ordered Hf₀.₅Ti₀.₅Ta₄Mo (P1̄) / rev-vdW-DF2 (remark: doubtful: it includes the strain energy of another functional's geometry) / energy relative to the composition-weighted average of TiTa₄Mo and HfTa₄Mo in their C2/m forms: 5.106 meV/atom